Ti3Co (space group Cmcm), neutral O interstitial, 24-atom cell | DFT-r2SCAN | largest shift of a host atom: 0.611 Å
ordered MoS1.5Te0.5 (space group P-3m1, #164), point defect Br_Te, 1 in 6 | PET-MAD-S 1.6+D3(BJ) (machine-learned potential) | substitution energy: 0.0 eV
Ba3Cu4P4 (space group P-3m1), neutral B interstitial, 33-atom cell | r²SCAN+SOC | density of states within about 0.4 eV of the Fermi level: 0.280 states/eV per atom
AsO8ScVY (space group I-4m2, #119) | DFT-r2SCAN | mean electron effective mass: 2.31 m_e
N2V2WZr (space group Pmma, #51) | DFT-HSE06 | calculated band gap: 0.0 eV
Y2IrRh (space group Fm-3m) | DFT-r2SCAN | lattice constant a: 6.831 Å
B6Nb7S (space group C2, #5), middle pair | DFT-PBEsol (remark: doubtful) | interaction energy of the pair (negative for attraction): 0.355 eV
Al2Cd9O24Zn13 (space group P31m, #157), middle pair | DFT-HSE06 (remark: doubtful) | net spin moment of the cell: 0.500 μB | largest spin moment on one atom: 0.032 μB
Ge2LaPt (space group Cmcm, #63) | DFT-PBEsol (remark: without LO-TO splitting) | highest zone-center phonon frequency: 241 cm-1
PdIrTe3 (space group Cmc21), (010) surface, 10.4 Å film | DFT-HSE06 | density of states within about 0.2 eV of the Fermi level: 0.438 states/eV per atom
In5La9Ru4 (space group I4/mmm, #139), point defect Mg_In (8-fold site), 1 in 10 | DFT-HSE06 | density of states within about 0.4 eV of the Fermi level: 0.561 states/eV per atom
OSc3Zr (space group Cm, #8) | HSEsol | density of states within about 0.4 eV of the Fermi level: 0.775 states/eV per atom
(010) AgLa2Si2 surface (space group C2/m, #12), 8.9 Å film | PET-OMAD-S (machine-learned potential) | surface energy: 1.1 J/m2
Cs2PdHgCl6 (space group I4/mmm), (100) surface, 3.7 Å film | DFT-HSE06 | electron affinity: 3.6 eV
Ir2Rh (space group Immm), Fe substituting for Rh, 1 in 9 | r²SCAN+rVV10 | density of states within about 0.4 eV of the Fermi level: 0.962 states/eV per atom | spin polarisation near the Fermi level: 5.67 % | largest spin moment on one atom: 3.164 μB
PtAu4Ag4 (space group I4/mmm) | PET-OMat-S (machine-learned potential) | elastic constant C44: 33.84 GPa | Poisson's ratio (Hill average): 0.399 | longitudinal speed of sound in a polycrystal: 3.241 km/s | transverse speed of sound in a polycrystal: 1.330 km/s | elastic Debye temperature: 172.6 K
ordered Hf0.875Ti0.125C (space group C2/m, #12) | DFT-HSE06 | formation energy: -1.0 eV/atom
Nb3O14Sr4Ta (space group Amm2, #38) | DFT-r2SCAN | density: 5.565 g/cm³ | mean distance to the nearest neighbour: 2.042 Å | lattice constant a: 5.712 Å | lattice constant b: 3.970 Å | lattice constant c: 27.21 Å | mean distance from Ta to its 6 nearest neighbours: 1.990 Å
PtAu (space group Cmmm), (100) surface, 5.6 Å film | DFT-HSE06 (remark: doubtful: it includes the strain energy of another functional's geometry) | surface energy: 1.8 J/m2
IrPdGe2 (space group Pmn21) | DFT (LDA) (remark: doubtful: it includes the strain energy of another functional's geometry) | formation energy: -0.5 eV/atom
(0001) Al3Ti4 surface (space group P63/m, #176), 11.2 Å film | DFT (LDA) | density of states within about 0.2 eV of the Fermi level: 1.056 states/eV per atom
(001) Au2Cu surface (space group I4/mmm, #139), 17.2 Å film | HSEsol+SOC (remark: doubtful: it includes the strain energy of another functional's geometry) | surface energy: 1.0 J/m2
Cd2Pb8S5SeTe4 (space group Cm, #8) | DFT-HSE06 | volume: 29 Å³/atom
AlB6Cr4 (space group Cmmm, #65), point defect In_Al, 1 in 4 | DFT (LDA) (remark: doubtful: it includes the strain energy of another functional's geometry) | substitution energy: 2.1 eV
CdPb5S6 (space group P-3m1, #164) | DFT-PBEsol (remark: doubtful) | mean electron effective mass: 0.23 m_e
12H-CdI2 (space group P-3m1), sheet, 2 layers | DFT (LDA) | ionization energy: 6.1 eV
BaCaPt (space group P4/nmm, #129) | DFT-HSE06 (remark: doubtful) | density of states within about 0.2 eV of the Fermi level: 0.441 states/eV per atom
GeSb2Sc2SnTe8 (space group Pm, #6) | rev-vdW-DF2 (remark: doubtful) | mean electron effective mass: 0.26 m_e
anti-ThCr2Si2-type BiLa2O2 | DFT-r2SCAN | density of states within about 0.4 eV of the Fermi level: 0.159 states/eV per atom
(010) Hf2MoN2Ti surface (space group Amm2, #38), 7.5 Å film | HISS | density of states within about 0.2 eV of the Fermi level: 0.346 states/eV per atom
ordered Sn0.6Si0.1Ge0.3 (space group Imm2, #44) | DFT-r2SCAN | volume: 30 Å³/atom
Ti8N4O (space group P-4m2), neutral N vacancy (site 3 of 3), 26-atom cell, from the pure elements | DFT-r2SCAN | formation energy: 4.2 eV